DFT results

1. PtS2 (R-3m), interstitial H, in the growth that favours it most: r²SCAN+rVV10 with HSE06 band edges ΔHf (EF = E_VBM + Eg/2) 1.11 eV
2. Cs2NaCo(CN)6 (P21/c), (001) surface, ending in N over half a plane of Cs and C, from the bulk band edges: DFT (r2SCAN) ionization energy 6.80 eV